Simulation summary

tetragonal CoBiO3
functional: r2SCAN+U
magnetic moment: 0.0 μB per atom

CsBrClF (space group Cm)
functional: r2SCAN+rVV10
ΔHf: -1.6 eV/atom